First-principles data

According to r2SCAN meta-GGA, Au substituting for Co (site 2 of 2) in Co3NiSi8 (Cmmm) (1 in 6) has a substitution energy of 2.26 eV.

According to r2SCAN meta-GGA, P at the S position (next to 3 W) in NbWS4 (P-6m2) (1 of 16 replaced) (remark: doubtful: it includes the strain energy of another functional's geometry) has a substitution energy of 1.86 eV.

At the DFT (PBEsol) level, C substituting for N in AcN (P63mc) (1 in 24) shows a substitution energy of 3.66 eV.

At the PBE+D3(BJ) level, Bi at the Ge position (site 2 of 2) in Ge2SiN4 (P2_1/m) (1 of 8 replaced) (remark: doubtful: it includes the strain energy of another functional's geometry) shows a substitution energy of 4.91 eV.

According to SevenNet-0 (machine-learned potential), S at the F position in BaCaF2Cl2 (P4mm) (1 of 8 replaced) has a substitution energy of 5.07 eV.

At the r2SCAN meta-GGA level, N at the C position (next to 3 Nb and 3 Ta) in HfTa2Nb2C5 (Cm) (1 of 15 replaced) shows a substitution energy of -0.99 eV.

According to DFT (PBEsol), As at the S position (site 1 of 3) in Cd4ZnS3Se2 (Cm) (1 of 9 replaced) has a substitution energy of 2.29 eV.

According to DFT (PBE), Sc at the Zr position in HfZr (P-6m2) (1 of 18 replaced) has a substitution energy of -0.12 eV.

According to PBE+D3(BJ), As at the S position in MgSnSTe (R3m) (1 of 13 replaced) (remark: doubtful: it includes the strain energy of another functional's geometry) has a substitution energy of 1.37 eV.

According to r2SCAN meta-GGA, Ga at the Al position in Ti4AlC2As (P-6m2) (1 of 4 replaced) has a substitution energy of -0.20 eV.

At the DFT (PBE) level, Sn at the Al position (site 2 of 3) in ReAl6 (Cmcm) (1 of 24 replaced) shows a substitution energy of 1.07 eV.

At the DFT (PBEsol) level, C substituting for N (site 3 of 5) in Sc3InN4 (Pmmm) (1 in 16) shows a substitution energy of 3.61 eV.

At the r2SCAN meta-GGA level, Fe at the Ru position (8-fold site) in Hf3Ru2 (P-3) (1 of 12 replaced) shows a substitution energy of 0.39 eV.

According to MACE-MPA-0 (machine-learned potential), P substituting for S (next to 3 Mo) in TaMoS2Se2 (P3m1) (under -1.5% of biaxial strain in the (0001) plane, 1 in 8) (remark: doubtful: it includes the strain energy of another functional's geometry) has a substitution energy of 1.35 eV.

According to DFT (PBEsol), Mn at the Zn position (site 2 of 3) in MgZnO2 (Cm) (1 of 6 replaced) has a substitution energy of 0.57 eV.

According to PET-OMAD-S (machine-learned potential), In substituting for Li in Na2LiSbO4 (P-6m2) (under -1% of biaxial strain in the (0001) plane (on the ordered crystal's own axes), 1 in 4) has a substitution energy of -0.84 eV.

At the r2SCAN meta-GGA level, N substituting for C (site 1 of 2) in Ta6AlSiC4 (P-6m2) (1 in 16) shows a substitution energy of -0.44 eV.

At the DFT (PBEsol) level, Se at the Cl position in CsCl (cesium chloride) (Pm-3m) (1 of 16 replaced) (remark: doubtful: it includes the strain energy of another functional's geometry) shows a substitution energy of 3.45 eV.

According to r2SCAN meta-GGA, Y at the Zr position in C15 ZrZn2 (Fd-3m) (1 of 8 replaced) has a substitution energy of 0.08 eV.

According to rev-vdW-DF2, Zn substituting for In in InGa3S4 (P3m1) (1 in 4) (remark: doubtful: it includes the strain energy of another functional's geometry) has a substitution energy of 0.53 eV.

According to PET-OMat-S (machine-learned potential), Ga at the Ge position in CeCu2Ge2 (I4/mmm) (1 of 10 replaced) has a substitution energy of 0.23 eV.

At the MACE-MPA-0 (machine-learned potential) level, Ge at the As position in In2GaP2As (P3m1) (1 of 4 replaced) shows a substitution energy of 0.73 eV.

According to r2SCAN meta-GGA, Bi at the Sn position in Nb4Co4Sn3Pb (P-43m) (1 of 6 replaced) (remark: doubtful: it includes the strain energy of another functional's geometry) has a substitution energy of 1.39 eV.

At the DFT (PBEsol) level, Cu substituting for Ru in RuNiAl4 (R-3m) (1 in 4) shows a substitution energy of 0.16 eV.